Computed values

1. TaNb2W4Cu [R-3m]: GAM atomic volume 16.3 Å³/atom
2. Pd2Cu5 [C2/c]: EAM (force field) min. optical phonon freq. at Γ (imag. as negative) 71.49 cm-1
3. orthorhombic BaCu₂TiS₄ [I222, No. 23], external pressure of 3 GPa: r²SCAN atomic volume 21.4 Å³/atom
4. tetragonal Mn₈Ge [I4/mmm, No. 139], (001) biaxial strain, ε = -1.6%: HSEsol density of states N(E) averaged over approximately E_F ± 0.2 eV 0.526 states/eV per atom, strain-induced change in total energy 6.797 meV/atom, average in-plane stress (tensile positive) -6.648 GPa